Relaxed structures from a DFT study of these cases:
- B on Si's site with added H near the interface of Si3N4 on Si(001)
- B on Si's site near the interface of Si3N4 on Si(001)

They can include metastable forms and reference structures, such as a clean host or a free molecule. Learned potentials proposed many of the starting structures, and made any amorphous part.

A periodic cell (BH18N72Si162, charge -1), relaxed in r2SCAN:
253
Lattice="11.5491 0 0 0 11.5491 0 0.5542 0.4135 28.1478" pbc="T T T"
H 7.202 2.562 0.004
N 6.863 3.531 0.053
N 11.4 5.025 0.092
Si 6.566 8.948 0.057
N 6.556 10.637 0.124
H 0.126 5.977 0.303
N 4.045 3.935 0.476
N 4.16 0.219 0.574
Si 9.713 0.453 0.81
Si 9.924 4.554 0.989
Si 9.721 8.465 0.979
Si 2.483 3.463 1.158
Si 5.644 3.801 1.244
Si 2.55 11.519 1.245
Si 2.818 7.729 1.341
Si 5.647 11.414 1.422
Si 5.214 7.834 1.561
Si 9.964 2.363 2.233
Si 2.128 5.669 2.362
Si 9.769 6.387 2.386
Si 5.885 5.817 2.546
Si 9.635 10.2 2.494
Si 5.988 1.909 2.608
Si 2.163 9.641 2.589
Si 2.265 1.804 2.714
Si 5.72 9.68 2.943
Si 0.184 6.061 3.717
Si 0.199 2.141 3.803
Si 8.04 2.147 3.756
Si 7.883 6.062 3.806
Si 0.101 9.884 3.788
Si 3.956 5.787 3.922
Si 7.829 9.847 3.97
Si 4.131 1.916 4.086
Si 3.841 9.737 4.232
Si 0.18 4.107 5.117
Si 7.932 4.077 5.133
Si 0.164 0.223 5.221
Si 0.167 7.926 5.166
Si 7.915 0.249 5.27
Si 4.04 3.925 5.316
Si 7.877 7.904 5.285
Si 3.927 7.722 5.364
Si 3.982 0.105 5.534
Si 9.83 4.056 6.531
Si 2.056 4.03 6.576
Si 6.017 4.03 6.572
Si 5.931 7.848 6.612
Si 9.836 7.907 6.616
Si 9.834 0.132 6.661
Si 1.987 0.156 6.745
Si 6.008 0.176 6.696
Si 1.995 7.895 6.673
Si 9.823 2.141 7.92
Si 9.823 5.954 7.938
Si 2.022 2.144 7.987
Si 5.974 2.142 7.988
Si 2.038 5.938 7.959
Si 5.965 5.935 7.967
Si 5.968 9.755 7.995
Si 1.851 9.77 8.136
Si 10.014 9.766 8.113
Si 3.997 2.146 9.294
Si 7.914 2.142 9.316
Si 3.997 5.964 9.284
Si 7.892 5.955 9.312
Si 7.934 9.739 9.324
Si 3.959 9.775 9.287
B 11.713 9.754 9.346
Si 11.684 2.086 9.369
Si 11.709 5.984 9.353
Si 11.708 11.508 10.475
Si 4.005 0.173 10.593
Si 7.894 0.172 10.602
Si 11.719 8.034 10.572
Si 3.991 4.07 10.67
Si 7.882 4.066 10.706
Si 11.712 4.059 10.718
Si 7.877 7.832 10.736
Si 4.003 7.859 10.693
Si 2.05 0.179 11.896
Si 5.946 0.22 11.909
Si 9.84 11.649 11.911
Si 5.911 4.084 12.029
Si 9.843 7.814 12.04
Si 2.098 4.078 12.081
Si 9.804 4.069 12.078
Si 5.914 7.832 12.084
Si 2.064 7.861 12.053
Si 9.822 2.039 13.225
Si 2.125 2.081 13.307
Si 5.883 2.123 13.298
Si 9.792 9.759 13.331
Si 2.072 9.857 13.306
Si 5.973 9.87 13.268
Si 5.881 5.917 13.54
Si 9.818 5.943 13.545
Si 2.118 5.955 13.552
Si 7.867 2.011 14.499
Si 11.726 2.02 14.577
Si 4.039 10.02 14.557
Si 7.864 9.738 14.662
Si 11.705 9.779 14.693
Si 4.01 2.179 14.756
Si 7.823 5.855 14.886
Si 11.76 5.929 14.964
Si 4.011 5.936 15.075
Si 7.851 11.72 15.908
Si 7.881 3.742 16.047
Si 4.115 8.22 15.96
Si 11.643 11.722 16.007
Si 4.01 0.279 16.111
Si 11.721 3.793 16.079
Si 7.769 7.865 16.133
Si 11.837 7.98 16.23
Si 3.99 3.802 16.535
H 9.608 9.787 17.14
Si 9.684 0.677 17.273
Si 9.803 3.153 17.267
Si 9.739 8.296 17.298
Si 2.355 8.677 17.387
Si 6.028 11.703 17.37
Si 1.991 11.785 17.389
Si 5.905 8.529 17.451
Si 6.178 3.221 17.619
Si 1.812 3.31 17.716
N 6.073 10.134 18.167
N 2.112 10.245 18.256
N 6.283 1.552 18.443
N 1.63 1.64 18.474
N 2.773 7.436 18.549
N 5.66 7.385 18.742
H 6.388 6.678 18.805
N 9.815 3.996 18.864
N 6.659 4.334 18.931
N 1.346 4.525 18.934
H 11.586 7.182 18.904
H 6.813 10.097 18.879
N 4.027 5.102 19.433
Si 4.184 6.836 19.404
N 11.135 9.887 19.44
Si 9.931 11.153 19.39
Si 1.359 7.334 19.54
Si 9.825 8.708 19.606
Si 8.236 4.065 19.659
Si 11.34 4.246 19.75
Si 1.249 10.147 19.787
Si 0.789 1.365 20.04
N 8.752 10.074 20.118
N 10.675 0.866 20.219
Si 6.423 1.685 20.201
Si 5.381 4.302 20.176
Si 2.479 4.893 20.258
H 10.055 1.651 20.384
N 7.833 2.617 20.603
N 1.637 8.733 20.553
N 5.115 2.706 20.692
N 0.512 2.922 20.651
N 1.752 6.331 20.817
N 1.598 11.534 20.804
H 4.01 10.249 20.869
N 9.305 7.757 20.985
H 6.145 8.678 21.016
N 8.402 5.044 21.078
N 4.163 7.172 21.185
N 10.96 5.063 21.265
N 6.001 0.561 21.497
Si 2.585 7.723 21.53
H 6.527 5.793 21.599
Si 8.36 9.215 21.596
N 5.791 5.1 21.658
Si 9.604 6.146 21.678
N 6.632 9.218 21.732
N 3.099 4.373 21.81
N 3.998 10.395 21.881
Si 11.258 3.482 22.038
Si 8.308 3.583 21.984
Si 4.897 1.796 22.148
Si 4.295 5.701 22.209
Si 2.661 11.473 22.225
Si 5.711 10.572 22.286
N 3.181 1.574 22.358
N 9.793 2.77 22.374
H 11.601 8.757 22.486
Si 2.514 3.106 22.832
H 11.034 11.559 22.802
N 11.315 7.966 23.052
N 2.419 8.076 23.117
N 0.829 3.039 23.214
N 8.974 9.535 23.229
N 9.295 6.41 23.416
N 8 3.803 23.699
N 5.449 2.029 23.811
Si 9.824 8.079 23.831
N 2.107 10.837 23.805
N 10.901 11.516 23.812
N 8.231 0.938 23.855
Si 9.114 2.409 23.897
N 4.228 5.94 23.916
Si 1.113 7.427 23.937
N 6.061 10.818 23.998
N 1.366 5.784 24.095
H 4.446 7.92 24.236
Si 9.236 11.075 24.179
Si 2.677 9.246 24.318
Si 6.596 0.877 24.442
N 3.09 3.524 24.372
H 0.604 5.272 24.532
Si 8.396 5.318 24.478
Si 2.834 5.197 24.748
N 4.311 8.818 24.69
Si 11.993 2.742 24.838
Si 0.808 11.537 24.776
N 7.048 6.294 24.886
Si 5.501 5.633 25.022
N 10.285 2.508 25.065
Si 4.474 2.789 25.068
N 1.413 8.432 25.329
Si 5.568 9.765 25.286
N 1.302 1.484 25.532
N 10.103 8.393 25.555
N 5.246 4.131 25.794
N 11.951 4.08 25.905
N 8.815 10.831 25.855
N 9.111 4.87 26.014
N 11.897 10.712 26.149
N 6.583 1.003 26.186
N 3.932 1.725 26.313
Si 10.309 3.714 26.252
N 6.989 8.834 26.28
Si 11.67 9.034 26.267
Si 6.775 7.071 26.446
Si 8.824 9.219 26.359
N 2.821 5.33 26.489
N 4.753 10.576 26.516
N 5.199 6.512 26.571
Si 2.314 1.713 26.944
Si 5.044 0.628 27.004
H 4.051 10.029 26.998
Si 8.007 11.934 27.034
Si 4.45 5.055 27.079
Si 1.421 4.571 27.165
H 10.267 3.242 27.632
Si 8.588 5.076 27.689
N 7.799 6.578 27.688
Si 12.002 11.076 27.831
N 9.042 1.322 27.9
N 2.066 3.178 27.941
N 11.606 9.245 28.031
N 2.044 11.88 27.996
H 8.386 7.307 28.082
H 2.995 8.325 28.056
N 8.847 8.999 28.068

A periodic cell (BH18N72Si162, net moment 1 μB), relaxed in r2SCAN:
253
Lattice="11.5491 0 0 0 11.5491 0 0.5542 0.4135 28.1478" pbc="T T T"
H 7.2 2.563 0.002
N 6.865 3.532 0.059
N 11.407 5.021 0.105
Si 6.565 8.949 0.052
N 6.561 10.639 0.133
H 0.115 5.983 0.29
N 4.044 3.932 0.479
N 4.16 0.219 0.581
Si 9.716 0.449 0.811
Si 9.925 4.553 0.989
Si 9.72 8.466 0.975
Si 2.483 3.459 1.157
Si 5.643 3.802 1.244
Si 2.55 11.521 1.246
Si 2.816 7.729 1.346
Si 5.648 11.414 1.424
Si 5.214 7.837 1.562
Si 9.962 2.362 2.241
Si 2.127 5.67 2.369
Si 9.768 6.389 2.393
Si 5.883 5.819 2.549
Si 9.633 10.196 2.502
Si 5.988 1.911 2.613
Si 2.159 9.639 2.596
Si 2.264 1.806 2.722
Si 5.717 9.678 2.949
Si 0.183 6.059 3.72
Si 0.199 2.141 3.807
Si 8.039 2.147 3.762
Si 7.882 6.062 3.808
Si 0.095 9.885 3.792
Si 3.956 5.785 3.927
Si 7.824 9.85 3.974
Si 4.132 1.916 4.089
Si 3.836 9.741 4.236
Si 0.177 4.109 5.126
Si 7.929 4.078 5.139
Si 0.161 0.225 5.227
Si 0.164 7.928 5.175
Si 7.914 0.251 5.276
Si 4.039 3.925 5.324
Si 7.875 7.904 5.291
Si 3.929 7.72 5.369
Si 3.98 0.104 5.542
Si 9.828 4.056 6.536
Si 2.055 4.03 6.582
Si 6.017 4.03 6.577
Si 5.93 7.85 6.617
Si 9.831 7.909 6.62
Si 9.831 0.134 6.666
Si 1.985 0.159 6.749
Si 6.008 0.177 6.7
Si 1.993 7.9 6.676
Si 9.82 2.141 7.926
Si 9.819 5.956 7.942
Si 2.021 2.144 7.993
Si 5.971 2.141 7.992
Si 2.039 5.941 7.962
Si 5.962 5.935 7.971
Si 5.967 9.758 7.999
Si 1.852 9.775 8.141
Si 10.011 9.771 8.119
Si 3.996 2.148 9.296
Si 7.91 2.143 9.319
Si 3.997 5.967 9.286
Si 7.89 5.957 9.314
Si 7.932 9.74 9.326
Si 3.959 9.775 9.29
B 11.708 9.754 9.347
Si 11.681 2.087 9.37
Si 11.706 5.988 9.354
Si 11.709 11.511 10.473
Si 4.004 0.174 10.592
Si 7.891 0.173 10.603
Si 11.72 8.039 10.571
Si 3.988 4.071 10.67
Si 7.877 4.065 10.706
Si 11.712 4.06 10.716
Si 7.875 7.834 10.736
Si 4.002 7.861 10.693
Si 2.05 0.181 11.896
Si 5.942 0.22 11.91
Si 9.838 11.651 11.91
Si 5.908 4.087 12.029
Si 9.842 7.815 12.04
Si 2.096 4.081 12.08
Si 9.801 4.072 12.076
Si 5.912 7.833 12.083
Si 2.064 7.862 12.053
Si 9.821 2.041 13.223
Si 2.123 2.084 13.303
Si 5.879 2.124 13.295
Si 9.793 9.762 13.327
Si 2.069 9.859 13.303
Si 5.972 9.868 13.266
Si 5.878 5.919 13.539
Si 9.817 5.944 13.543
Si 2.116 5.957 13.55
Si 7.862 2.014 14.498
Si 11.726 2.023 14.577
Si 4.037 10.021 14.557
Si 7.862 9.739 14.66
Si 11.705 9.779 14.694
Si 4.006 2.183 14.756
Si 7.82 5.856 14.884
Si 11.759 5.929 14.963
Si 4.008 5.937 15.075
Si 7.853 11.721 15.904
Si 7.88 3.744 16.047
Si 4.114 8.22 15.957
Si 11.638 11.724 16.004
Si 4.009 0.281 16.107
Si 11.719 3.795 16.077
Si 7.773 7.866 16.129
Si 11.835 7.981 16.229
Si 3.988 3.804 16.537
H 9.603 9.788 17.134
Si 9.683 0.679 17.274
Si 9.802 3.156 17.268
Si 9.738 8.299 17.301
Si 5.904 8.528 17.45
Si 2.357 8.677 17.388
Si 6.028 11.705 17.372
Si 1.99 11.787 17.39
Si 6.178 3.222 17.622
Si 1.809 3.311 17.719
N 6.072 10.134 18.161
N 2.108 10.246 18.251
N 6.283 1.552 18.442
N 1.627 1.641 18.47
N 2.772 7.436 18.546
N 5.658 7.382 18.735
H 6.386 6.675 18.801
N 9.813 3.997 18.863
N 6.657 4.334 18.931
N 1.344 4.525 18.933
H 11.586 7.184 18.902
H 6.797 10.096 18.889
N 4.025 5.101 19.431
Si 4.183 6.835 19.404
N 11.133 9.888 19.438
Si 9.929 11.153 19.394
Si 1.358 7.333 19.54
Si 9.823 8.71 19.61
Si 8.234 4.066 19.661
Si 11.339 4.247 19.752
Si 1.247 10.148 19.788
Si 0.788 1.367 20.042
N 8.751 10.075 20.119
N 10.674 0.87 20.215
Si 6.424 1.685 20.205
Si 5.379 4.301 20.178
Si 2.478 4.892 20.259
H 10.053 1.653 20.386
N 7.834 2.618 20.603
N 1.639 8.734 20.551
N 5.114 2.704 20.692
N 0.514 2.924 20.653
N 1.752 6.331 20.816
N 1.598 11.536 20.803
H 4.008 10.244 20.874
N 9.303 7.759 20.985
H 6.138 8.667 21.033
N 8.401 5.045 21.078
N 4.164 7.173 21.183
N 10.959 5.064 21.265
N 6.001 0.561 21.499
Si 2.586 7.724 21.53
H 6.527 5.792 21.599
Si 8.357 9.215 21.599
N 5.79 5.1 21.659
Si 9.603 6.147 21.679
N 6.63 9.218 21.736
N 3.099 4.374 21.811
N 3.997 10.395 21.885
Si 11.257 3.483 22.04
Si 8.308 3.585 21.986
Si 4.895 1.795 22.15
Si 4.295 5.702 22.211
Si 2.66 11.473 22.227
Si 5.71 10.572 22.29
N 3.18 1.575 22.359
N 9.792 2.771 22.376
H 11.6 8.76 22.489
Si 2.513 3.106 22.834
H 11.032 11.57 22.806
N 11.314 7.966 23.052
N 2.419 8.076 23.117
N 0.828 3.039 23.217
N 8.973 9.536 23.232
N 9.294 6.412 23.417
N 7.999 3.805 23.701
N 5.448 2.03 23.814
Si 9.824 8.08 23.832
N 2.105 10.838 23.806
N 10.9 11.518 23.816
N 8.23 0.94 23.858
Si 9.112 2.411 23.899
N 4.228 5.94 23.918
Si 1.112 7.426 23.936
N 6.059 10.82 24.002
N 1.365 5.784 24.096
H 4.444 7.92 24.244
Si 9.235 11.076 24.181
Si 2.676 9.246 24.317
Si 6.595 0.878 24.444
N 3.089 3.524 24.375
H 0.602 5.271 24.528
Si 8.394 5.321 24.478
Si 2.833 5.198 24.749
N 4.308 8.82 24.696
Si 11.991 2.743 24.841
Si 0.808 11.537 24.778
N 7.048 6.297 24.89
Si 5.5 5.634 25.024
N 10.283 2.51 25.07
Si 4.473 2.79 25.069
N 1.412 8.432 25.329
Si 5.565 9.767 25.289
N 1.3 1.484 25.537
N 10.103 8.393 25.557
N 5.246 4.131 25.797
N 11.949 4.08 25.91
N 8.816 10.833 25.859
N 9.11 4.876 26.017
N 6.584 1.004 26.191
N 11.898 10.711 26.152
N 3.932 1.726 26.318
Si 10.307 3.718 26.253
N 6.988 8.836 26.288
Si 11.67 9.033 26.266
Si 6.774 7.072 26.449
Si 8.825 9.221 26.359
N 2.821 5.329 26.492
N 4.758 10.575 26.527
N 5.198 6.511 26.577
Si 2.313 1.714 26.944
Si 5.044 0.63 27.006
H 4.043 10.034 26.995
Si 8.009 11.935 27.035
Si 4.45 5.053 27.079
Si 1.421 4.57 27.167
H 10.257 3.254 27.638
Si 8.586 5.08 27.69
N 7.794 6.581 27.697
Si 12.004 11.071 27.832
N 9.044 1.322 27.908
N 2.065 3.177 27.946
N 11.607 9.243 28.034
N 2.043 11.881 28.002
H 8.387 7.309 28.083
H 2.988 8.319 28.062
N 8.847 9.001 28.07

A periodic cell (BH18N72Si162, charge +1), relaxed in r2SCAN:
253
Lattice="11.5491 0 0 0 11.5491 0 0.5542 0.4135 28.1478" pbc="T T T"
H 7.203 2.563 -0.001
Si 6.568 8.951 0.046
N 6.872 3.534 0.063
N 11.418 5.015 0.116
N 6.57 10.642 0.139
H 0.108 5.987 0.275
N 4.048 3.929 0.481
N 4.165 0.218 0.585
Si 9.723 0.442 0.81
Si 9.931 4.55 0.987
Si 9.724 8.466 0.968
Si 2.488 3.452 1.153
Si 5.646 3.801 1.243
Si 2.555 11.521 1.245
Si 2.817 7.73 1.347
Si 5.653 11.413 1.424
Si 5.217 7.839 1.56
Si 9.964 2.358 2.248
Si 2.131 5.671 2.374
Si 9.77 6.388 2.398
Si 5.884 5.82 2.549
Si 9.635 10.188 2.51
Si 5.993 1.911 2.616
Si 2.159 9.637 2.601
Si 2.269 1.806 2.728
Si 5.719 9.675 2.953
Si 0.186 6.056 3.72
Si 0.204 2.14 3.81
Si 8.043 2.146 3.766
Si 7.885 6.061 3.808
Si 0.095 9.884 3.793
Si 3.96 5.784 3.929
Si 7.824 9.851 3.977
Si 4.137 1.915 4.091
Si 3.837 9.744 4.238
Si 0.178 4.11 5.133
Si 7.932 4.079 5.143
Si 0.163 0.225 5.233
Si 0.164 7.928 5.181
Si 7.918 0.252 5.282
Si 4.041 3.924 5.329
Si 7.877 7.904 5.294
Si 3.934 7.717 5.373
Si 3.983 0.103 5.547
Si 9.831 4.055 6.54
Si 2.058 4.03 6.585
Si 6.021 4.029 6.58
Si 5.933 7.85 6.62
Si 9.831 7.91 6.623
Si 9.833 0.134 6.669
Si 6.011 0.177 6.702
Si 1.995 7.903 6.677
Si 1.987 0.16 6.751
Si 9.821 2.14 7.93
Si 9.819 5.957 7.946
Si 2.023 2.144 7.996
Si 5.973 2.139 7.994
Si 2.044 5.942 7.964
Si 5.963 5.933 7.973
Si 5.97 9.759 8.002
Si 1.856 9.778 8.145
Si 10.014 9.774 8.123
Si 3.999 2.148 9.296
Si 7.912 2.143 9.32
Si 4 5.968 9.287
Si 7.892 5.957 9.316
Si 7.934 9.74 9.328
Si 3.962 9.774 9.29
B 11.708 9.752 9.347
Si 11.683 2.087 9.371
Si 11.707 5.99 9.354
Si 11.714 11.512 10.47
Si 4.006 0.174 10.59
Si 7.892 0.172 10.603
Si 11.725 8.042 10.57
Si 3.989 4.07 10.668
Si 7.876 4.062 10.706
Si 11.715 4.059 10.714
Si 7.876 7.835 10.735
Si 4.004 7.862 10.692
Si 2.053 0.18 11.894
Si 5.943 0.219 11.909
Si 9.841 11.652 11.908
Si 5.909 4.088 12.028
Si 9.846 7.814 12.039
Si 2.099 4.083 12.077
Si 9.802 4.073 12.073
Si 5.913 7.831 12.081
Si 2.068 7.86 12.052
Si 9.822 2.042 13.219
Si 2.124 2.085 13.297
Si 5.878 2.124 13.291
Si 9.797 9.764 13.322
Si 2.07 9.859 13.3
Si 5.975 9.865 13.262
Si 5.88 5.919 13.536
Si 9.82 5.944 13.539
Si 2.118 5.957 13.547
Si 7.861 2.016 14.497
Si 11.73 2.023 14.575
Si 4.039 10.019 14.557
Si 7.864 9.739 14.657
Si 11.708 9.777 14.694
Si 4.006 2.186 14.755
Si 7.822 5.856 14.882
Si 11.763 5.928 14.961
Si 4.011 5.935 15.074
Si 7.86 11.72 15.898
Si 7.884 3.746 16.045
Si 4.117 8.215 15.953
Si 11.637 11.726 15.999
Si 4.013 0.282 16.101
Si 11.721 3.796 16.074
Si 7.779 7.867 16.123
Si 11.837 7.979 16.226
Si 3.991 3.807 16.536
H 9.605 9.788 17.125
Si 9.686 0.68 17.275
Si 9.805 3.158 17.268
Si 9.742 8.301 17.303
Si 5.907 8.526 17.447
Si 2.361 8.677 17.388
Si 6.031 11.705 17.375
Si 1.993 11.787 17.391
Si 6.182 3.222 17.624
Si 1.811 3.312 17.72
N 6.075 10.133 18.154
N 2.106 10.246 18.245
N 6.286 1.551 18.439
N 1.628 1.641 18.465
N 2.776 7.435 18.542
N 5.66 7.377 18.726
H 6.39 6.672 18.795
N 9.816 3.997 18.86
N 6.66 4.333 18.93
N 1.346 4.525 18.931
H 11.592 7.184 18.897
H 6.777 10.092 18.904
N 4.028 5.099 19.429
Si 4.186 6.833 19.402
N 11.135 9.889 19.435
Si 9.93 11.154 19.398
Si 1.362 7.333 19.539
Si 9.824 8.712 19.613
Si 8.237 4.066 19.661
Si 11.341 4.247 19.753
Si 1.249 10.149 19.789
Si 0.791 1.368 20.044
N 8.753 10.077 20.122
N 10.677 0.874 20.211
Si 6.428 1.684 20.208
Si 5.381 4.3 20.178
Si 2.482 4.89 20.26
H 10.056 1.655 20.39
N 1.643 8.734 20.547
N 7.838 2.617 20.602
N 5.116 2.702 20.689
N 0.519 2.925 20.654
N 1.756 6.331 20.814
N 1.601 11.536 20.801
H 4.012 10.245 20.875
N 9.304 7.759 20.985
N 8.405 5.045 21.077
H 6.128 8.647 21.06
N 4.169 7.172 21.18
N 10.963 5.064 21.264
N 6.005 0.56 21.5
Si 2.591 7.725 21.529
H 6.532 5.789 21.599
Si 8.357 9.214 21.6
N 5.793 5.099 21.658
Si 9.606 6.147 21.679
N 6.631 9.217 21.74
N 3.103 4.374 21.811
N 3.999 10.395 21.885
Si 11.261 3.484 22.041
Si 8.311 3.585 21.986
Si 4.898 1.795 22.15
Si 4.299 5.702 22.211
Si 2.664 11.474 22.228
Si 5.712 10.572 22.291
N 3.182 1.575 22.36
N 9.796 2.771 22.376
H 11.604 8.761 22.489
Si 2.516 3.106 22.835
H 11.038 11.562 22.807
N 11.317 7.966 23.05
N 2.423 8.075 23.116
N 0.831 3.04 23.219
N 8.976 9.537 23.233
N 9.296 6.412 23.416
N 8.003 3.806 23.701
N 5.452 2.031 23.814
Si 9.827 8.08 23.83
N 2.108 10.838 23.806
N 10.903 11.52 23.817
N 8.233 0.94 23.859
Si 9.115 2.411 23.899
N 4.231 5.941 23.919
Si 1.115 7.425 23.933
N 6.061 10.822 24.005
N 1.369 5.783 24.096
H 4.448 7.922 24.244
Si 9.239 11.077 24.179
Si 2.679 9.246 24.316
Si 6.599 0.88 24.444
N 3.092 3.524 24.377
H 0.604 5.27 24.524
Si 8.397 5.323 24.477
Si 2.836 5.198 24.749
N 4.311 8.821 24.698
Si 11.993 2.742 24.843
Si 0.811 11.537 24.777
N 7.051 6.299 24.893
Si 5.504 5.635 25.024
N 10.284 2.511 25.073
Si 4.477 2.791 25.068
N 1.416 8.43 25.328
Si 5.567 9.769 25.288
N 1.302 1.484 25.539
N 10.106 8.392 25.558
N 5.251 4.131 25.798
N 11.951 4.079 25.914
N 8.822 10.835 25.861
N 9.112 4.88 26.018
N 6.59 1.004 26.193
N 11.903 10.709 26.153
N 3.937 1.726 26.319
Si 10.308 3.721 26.252
N 6.993 8.838 26.293
Si 11.674 9.03 26.262
Si 8.83 9.222 26.357
N 2.824 5.327 26.494
Si 6.776 7.072 26.451
N 4.766 10.573 26.534
N 5.202 6.511 26.581
Si 2.317 1.712 26.942
Si 5.049 0.63 27.004
H 4.042 10.036 26.992
Si 8.015 11.936 27.034
Si 4.454 5.052 27.078
Si 1.427 4.568 27.167
H 10.249 3.263 27.642
Si 8.588 5.084 27.687
N 7.794 6.582 27.703
Si 12.011 11.065 27.83
N 9.051 1.32 27.914
N 2.069 3.175 27.948
N 11.614 9.239 28.034
N 2.046 11.882 28.006
H 8.391 7.311 28.084
H 2.986 8.317 28.064
N 8.852 9.003 28.071
